Task: estimate the DFT (PBE) result for the (010) surface of Na2S in Pnma (10.8 Å film).
Answer: IP 4.11 eV

Task: estimate the MS2 result for Si at a substitutional site in a sheet of C (1 of 32 replaced) (remark: doubtful).
Answer: IP 4.19 eV